Within r2SCAN+rVV10, chlorine-modified α-Al2O3(1-102) (0.8 O/nm² of the bare surface replaced, each by 2 Cl) (1.22 nm² surface cell) (remark: from a provisional projection) is found to have a mean Cl-Al ICOHP (added Cl bonded to 1 Al) of -7.05 eV and a mean Cl-Al bond order ICOBI (added Cl bonded to 1 Al) of 0.79.